The reaction Ru(tmm)(CO)3 → Ru(tmm)(CO)2* + CO (Ru(tmm)(CO)3 = tricarbonyl(trimethylenemethane)ruthenium) at a full inhibitor layer of 3-hexyne (bound by hexyne + H* → C6H11*; 2.5 per nm²) on a-HfO2 with a surface OH coverage of 6.7 per nm² (1.19 nm² surface unit cell, gas-phase pressure of 10 Pa) was studied in transition-state theory on optB88-vdW//r2SCAN+rVV10 (remark: not checked against measurements; a higher saddle may lie on the way; from a constrained structure, not a true saddle; one patch of a glass that a learned potential made; with estimated vibrations), where its log10 k_fwd (k_fwd in s⁻¹, adsorbed reactant) at 250 °C equals -19.8. Within PBE0-D3(BJ)//ωB97X-D3(BJ), the SbCl2(PH3)⁻ + Cl dissociation channel of electron attachment to an isolated SbCl3(PH3) molecule (remark: not checked against measurements) is found to have a 0 K thermochemical threshold energy of 1.44 eV. Within RPBE, L10 PtZn (remark: not checked against measurements) is found to have a total EPC strength λ of 0.162, a transport electron-phonon coupling constant λ_tr along a of 0.157, a transport EPC constant λ_tr (c axis) of 0.174 and a logarithmic average phonon frequency ω_log of 11.2 meV. Within harmonic transition-state theory on RPBE//rev-vdW-DF2, the reaction MoO(OH)* → MoO2* + H* on Mo/Si-terminated tetragonal MoSi2(110) is found to have a log10(k_f/s⁻¹) at 200 °C of 4.1, a log10(k_f/s⁻¹) at 300 °C of 5.6, a log10(k_f/s⁻¹) at 400 °C of 6.6 and a log10 k_b (s⁻¹ per site, unit coverages) at 300 °C of 4.0.